compound, case, theory, remark, result
an O vacancy in amorphous In-Ga-Zn oxide (In:Ga:Zn = 10:1:1), 177-atom sample no. 2, HISS + transition-state theory with r2SCAN prefactors, a learned potential made the glass; not checked against measurements; the highest saddle's energy is only estimated, log10 diffusion coefficient (cm²/s) of the defect with charge +2 at T = 100 °C -21.0; log10 diffusion coefficient (cm²/s) of the defect with charge +2 at T = 200 °C -17.0; log10 diffusion coefficient (cm²/s) of the defect with charge +2 at T = 300 °C -14.4; log10 diffusion coefficient (cm²/s) of the defect with charge +2 at T = 400 °C -12.6
amorphous InGaZnO4 with 6.9 OH groups/nm², "Ga atom (bonded to 3 Cl, and to O of the surface) of intact adsorbed GaCl3, coverage 0.86 per nm²", HSE06 ΔSCF on r2SCAN+rVV10 geometries, "its lab check passed, but had no case like this; one small patch, and a learned potential made the glass; the surface is metastable, as it has a lower form; at best metastable, as a reacted form is lower", Ga 2p3/2 binding energy shift relative to the substrate peak 2.00 eV